Simulation summary

| formula | case | theory | E_vac − EF [eV] | observed |
|---|---|---|---|---|
| tetragonal YSi2 | (1 1 0) surface, 11.1 Å thick | HSE06 | 3.90 | YSi2 (phase not stated): work function 3.48 eV (thermionic emission) |